{"formula": "indium gallium oxide (amorphous, 1 In per 2 Ga)", "case": "O atom (neighbours Ga at 1.88 Å (which has 4 O), Ga at 2.01 Å (5 O), In at 2.16 Å (5 O), In at 2.45 Å (5 O); 1.63 Å from the defect) at an O vacancy (charge +2; the missing O was bonded to 2 In and 1 Ga; nearest metals In at 2.1 Å, Ga at 2.2 Å, In at 2.5 Å, In at 2.9 Å and In at 3.1 Å)", "xc": "HSE06 on r²SCAN geometries", "remark": "such values missed their lab check; a learned potential made the glass; includes a lasting rearrangement of the glass", "nuclear quadrupole coupling constant C_Q of ¹⁷O [MHz]": 2.99, "electric-field-gradient (EFG) asymmetry η": 0.25}